Computed values

compound	symmetry	case	method	remark	result	measured
InSc2CSn	P4/mmm	on the lattice of AgSc2CSn	LAK	-	calculated band gap 0.0 eV	-
FeCo9Pt2	P3m1, #156	+3% biaxial strain in the (11-20) plane	hybrid DFT (HSE06)	-	calculated band gap 0.0 eV	-
Zr2GeAs3	P-4m2, #115	-	DFT (PBEsol)	-	elastic constant C33 234.2 GPa; elastic constant C44 28.19 GPa; Poisson's ratio (Hill average) 0.305; longitudinal speed of sound in a polycrystal 5.172 km/s; transverse speed of sound in a polycrystal 2.739 km/s; elastic Debye temperature 344.7 K	-
ilmenite cadmium metastannate	-	+2% uniaxial strain along [11-20]	hybrid DFT (HSE06)	-	calculated band gap 2.8 eV	unstrained CdSnO3 (ilmenite, R-3): band gap = 3.07 eV
Ba2MgSeO6	Fm-3m, #225	-2.4% biaxial strain in the (001) plane	hybrid DFT (HSE06)	-	calculated smallest direct gap 2.670 eV; median energy of the optical transitions 11.59 eV	-
delafossite CuGaO2	R-3m	+0.75% uniaxial strain along [11-20]	PET-OMat-S (machine-learned potential)	-	energy relative to the unstrained cell 0.328 meV/atom; uniaxial stress, positive in tension 1.254 GPa	-
SnSi2O6	C222	+2.4% biaxial strain in the (001) plane	rev-vdW-DF2	doubtful	hole mass (harmonic mean over directions) 2.985 m_e	-
Sn4Zn4Te3Se5	Cm	-	rev-vdW-DF2	-	formation energy -0.4 eV/atom	-
Ag2Co2TeO6	C2/m	-	DFT (PBEsol)	-	volume 13 Å³/atom	-
Ta3Ru3Pd2	Pmmm, #47	-2.25% biaxial strain in the (100) plane, other dimensions held	TPSS	-	calculated band gap 0.0 eV	-
W2TiMoTe8	P3m1	+1.6% uniaxial strain along [1-100]	r2SCAN+rVV10	-	lattice constant a 3.631 Å; lattice constant c 28.19 Å; density 7.984 g/cm³; mean distance to the nearest neighbour 2.740 Å; shortest distance from Mo to its first shell of neighbours 2.732 Å; longest distance from Mo to its first shell of neighbours 2.747 Å	-
ScIrCoGe	F-43m, #216	at 20 GPa	DFT (PBEsol)	-	volume 13 Å³/atom	-
YScNb2Si2	Ima2, #46	-	DFT (PBEsol)	-	density of states within about 0.4 eV of the Fermi level 0.764 states/eV per atom	-
CaLaIr3Rh	R-3m, #166	-	SG4	-	volume 18 Å³/atom	-
BiAt3	R-3, #148	-	vdW-DF2	without LO-TO splitting	highest zone-center phonon frequency 103 cm-1	-
Ti3ZrIn2C2	P-3m1	-	optB88-vdW	doubtful: it includes the strain energy of another functional's geometry	formation energy -0.7 eV/atom	-
Sc2TiO	P6_3/mmc, #194	-	MACE-MPA-0 (machine-learned potential)	-	formation energy -1.5 eV/atom	-
Ru2Pt4CoCu	C222	-	DFT (PBEsol)	-	lowest optical phonon at the zone centre (negative if imaginary) 87.13 cm⁻¹	-
Fe4PtPd3	P4/mmm, #123	-	PET-OMat-S (machine-learned potential)	-	volume 14 Å³/atom	-
FeBiO3	Pm-3m	-	DFT (r2SCAN)	not the ground state	density 8.794 g/cm³; mean distance to the nearest neighbour 2.109 Å; lattice constant a 3.895 Å; mean distance from the Fe site to its 6 nearest neighbours 1.947 Å	FeBiO3 (R3c): density = 8.37 g/cm³
Rh3CuAl4	Pmmm, #47	-	DFT (LDA)	-	density of states within about 0.2 eV of the Fermi level 0.389 states/eV per atom	-
CH8N4O4S	P-1	-	r2SCAN+D3(BJ)	-	volume 9 Å³/atom	-
Ca2Fe2Cu	Immm	-	DFT (PBEsol)	not the ground state	net magnetic moment 0.9 μB/atom	-
Mn2FeCo4Ni5	Pmm2, #25	-1.5% biaxial strain in the (001) plane	DFT (PBEsol)	-	net magnetic moment 1.2 μB/atom	-
CsMnFeCl6	P-31c	-	HSE12s	not the ground state	largest spin moment on one atom 4.659 μB	-
In4Al3P3As4	R3m, #160	at 4.5 GPa	revPBE0	-	calculated band gap 2.5 eV	-
C6H8P2	P2_1/c, #14	-	DFT (LDA)	doubtful	hole mass (harmonic mean over directions) 0.556 m_e	-
Sb3Te2S2	C2/m, #12	-	N12	doubtful: it includes the strain energy of another functional's geometry	formation energy 0.0 eV/atom	-
As2OS2	C2/m	-	DFT (LDA)	-	mean electron effective mass 0.45 m_e	-
La3Pd4Ga4	Immm	-	PET-OMAD-S (machine-learned potential)	doubtful: it relaxed to a cell whose proportions differ from the given one's by over 8%	bulk modulus 86 GPa	-
Au8In	I4/mmm, #139	-	DFT (PBEsol)	-	formation energy -0.1 eV/atom	-
BaSrAgSb	F-43m	on the lattice of BaSrAgBi	DFT (r2SCAN)	-	onset of strong absorption (10 per μm) 0.806 eV; reflectance at 589 nm 29.99 %; refractive index at 589 nm 2.917; extinction coefficient at 589 nm 1.151; refractive index at 193 nm 0.913; extinction coefficient at 193 nm 1.469	-